| compound | case | functional | remark | result |
|---|---|---|---|---|
| OH-terminated α-cristobalite SiO2(101) with 4.9 OH nm⁻² as single silanols | reaction O-SnCl3* + H2O → O-SnCl2(OH)* + HCl (co-reactant's ligand exchange; following O-H* + SnCl4 → O-SnCl3* + HCl; the grafted Sn is bonded to one O of the surface), periodic cell with a 1.63 nm² cross section | HSE06-D3(BJ)//r²SCAN+rVV10 with a ωB97M-V cluster correction | not checked against measurements | adsorption energy prior to reaction (negative values indicate binding) -1.02 eV; ΔE from infinitely separated reactants to infinitely separated products 0.41 eV; energy of reaction with all products still adsorbed, relative to the isolated reactants -0.03 eV; energy of desorption of the volatile reaction product 0.43 eV |
| Cl-covered Si(001)-2×1 | reaction P(SiH3)3(g) + Cl* → P(SiH3)2* + SiH3Cl(g) (exchange with a surface group; the two bonds swap partners) at a surface Si atom, 2.36 nm² cell | rev-vdW-DF2//r²SCAN+rVV10 | not checked against measurements | adsorption energy prior to reaction (negative values indicate binding) -0.35 eV; ΔE from infinitely separated reactants to infinitely separated products -0.06 eV; energy of reaction with all products still adsorbed, relative to the isolated reactants 0.21 eV |
| Ge(111), with one H on each top Ge atom | etch step (*Ge)3Ge(OCH3) + HCl(g) → (*Ge)2GeCl(OCH3) + *GeH (HCl breaking the Ge-Ge back bond), 1.25 nm² cell | rev-vdW-DF2//r²SCAN+rVV10 | not checked against measurements | pre-reaction adsorption energy, negative for a bound state -0.43 eV; energy of the product relative to the separated reactants 0.22 eV |
| β-Si3N4(10-10) with a mixed termination of 4.5 NH2 nm⁻² and 4.5 NH nm⁻² | etch step (*N)Si(OH)3 + H2O(g) → *NH + Si(OH)4(g) (H2O breaking the last Si-N back bond; once the site has reacted with 2 H2O; the site also has a dative bond to *NH2), periodic slab with a lateral area of 1.32 nm² | HSE06-D3(BJ)//r²SCAN+rVV10 | not checked against measurements | pre-reaction adsorption energy (negative = favorable) -0.70 eV; relative energy of the separated products (separated reactants = 0) -0.06 eV; reaction energy ΔEr (free reactants to adsorbed products, desorption excluded) -1.50 eV; E_des of the gaseous product 1.44 eV |
| α-Al2O3(0001) bearing 15.3 bridging OH per nm² (hydroxylated) | reaction O-H* + AlMe2Cl → O-AlMe2* + HCl (first ligand exchange), periodic cell with a 1.37 nm² cross section | HSE06-D3(BJ)//r²SCAN+rVV10 | not checked against measurements | adsorption energy prior to reaction (negative values indicate binding) -2.11 eV; ΔE from infinitely separated reactants to infinitely separated products -0.45 eV; reaction energy at the best site found, after byproduct desorption and relative to the separated reactants -0.75 eV; energy of reaction with all products still adsorbed, relative to the isolated reactants -1.04 eV; energy of desorption of the volatile reaction product 0.59 eV |